| Crystal | Space group | Theory | Total magnetic moment per atom [μB per atom] |
|---|---|---|---|
| MnFe4Co2Pd | I4/mmm | PBEsol | 2.17 |